DFT results

Compound  Space group  System  Method  Remark  Result
alpha-alumina  -  nearest-neighbor V_O–Ge_Al pair, charge -1, atom: Al with 5 O at 1.86 to 2.01 Å, 1.8 Å from the defect  r2SCAN ΔSCF  such values missed their lab check, which had only other elements  binding-energy shift of the Al 2p photoemission peak from its position in the defect-free material -1.40 eV; initial-state contribution to the Al 2p core-level shift relative to the perfect crystal -0.50 eV; final-state contribution to the Al 2p core-level shift relative to the perfect crystal -0.90 eV
gaseous TiEt2  -  -  PBE0-D3(BJ)  -  molecular dipole moment 0.98 D; energy of the highest-lying occupied molecular orbital -4.30 eV; calculated E_LUMO − E_HOMO 3.29 eV; E_ZPVE 327.2 kJ/mol; S°_298 381 J/(mol K); harmonic ν̃ of the most intense IR band 537 cm^-1
isolated neutral N–N diatomic system  -  lowest state found, classical two-body scattering using the repulsive portion of V(R), COM collision energy  scalar-relativistic r2SCAN  not checked against measurements  transport cross section at 100 eV 1.10 Å²; transport cross section at 300 eV 0.629 Å²; transport cross section at 1000 eV 0.235 Å²; transport cross section at 3000 eV 0.0775 Å²
wurtzite GaN  P63mc  interstitial Ti, charge +3, spin 1/2, about Cs symmetry, nucleus: Ti with 6 N at 1.83 to 2.68 Å and 5 Ga at 2.46 to 2.58 Å, part of the defect and with the most spin  PBEsol on HSE06 geometries  transition-metal guests' couplings missed their lab check; the orbital term is left out, and may be large  anisotropic HFCC b(⁴⁷Ti) in A∥ = A_iso + 2b 12.5 MHz